{"formula": "Pa3Se8Tl2", "sg": "C2/m, #12", "xc": "r²SCAN+rVV10", "electrons per atom (filled shells, Se 4p)": 4.3, "band centre from the valence band top (filled shells, Se 4p) [eV]": -2.95}
{"formula": "Mg2Mn3TiS8", "sg": "C2/m", "xc": "r2SCAN", "electrons per atom (filled shells, Mn 3d)": 5.2, "band centre from the Fermi level (filled shells, Mn 3d) [eV]": -3.47, "electrons per atom (filled shells, Ti 3d)": 2.5, "electrons per atom (filled shells, S 3p)": 5.0, "band centre from the Fermi level (filled shells, S 3p) [eV]": -3.40}
{"formula": "O4Rb5Y", "sg": "Pmmn, #59", "xc": "r²SCAN+rVV10", "electrons per atom (filled shells, Rb 4p)": 6.0, "band centre from the valence band top (filled shells, Rb 4p) [eV]": -10.50, "electrons per atom (filled shells, Y 4d)": 1.5, "band centre from the valence band top (filled shells, Y 4d) [eV]": -0.96, "electrons per atom (filled shells, O 2p)": 5.2, "band centre from the valence band top (filled shells, O 2p) [eV]": -0.61}
{"formula": "Nb2S", "sg": "C2/m", "xc": "r2SCAN", "electrons per atom (filled shells, Nb 4d)": 4.2, "band centre from the Fermi level (filled shells, Nb 4d) [eV]": -2.45, "electrons per atom (filled shells, S 3p)": 4.4, "band centre from the Fermi level (filled shells, S 3p) [eV]": -5.40}
{"formula": "Br6LaRb2Tl", "sg": "P21/c, #14", "xc": "r²SCAN+rVV10", "electrons per atom (filled shells, La 4f)": 0.2, "band centre from the valence band top (filled shells, La 4f) [eV]": -1.07, "electrons per atom (filled shells, Br 4p)": 5.5, "band centre from the valence band top (filled shells, Br 4p) [eV]": -1.39}
{"formula": "BF13Sn5", "sg": "P21/c, #14", "xc": "r²SCAN+rVV10", "electrons per atom (filled shells, F 2p)": 5.6, "band centre from the valence band top (filled shells, F 2p) [eV]": -4.19}
{"formula": "ordered In0.75Al0.25N", "sg": "Cm, #8", "xc": "r2SCAN", "electrons per atom (filled shells, N 2p)": 4.3, "band centre from the valence band top (filled shells, N 2p) [eV]": -2.41}
{"formula": "AsInOSr", "sg": "P63mc, #186", "xc": "r2SCAN", "electrons per atom (filled shells, As 4p)": 4.1, "band centre from the valence band top (filled shells, As 4p) [eV]": -1.99, "electrons per atom (filled shells, O 2p)": 5.2, "band centre from the valence band top (filled shells, O 2p) [eV]": -2.68}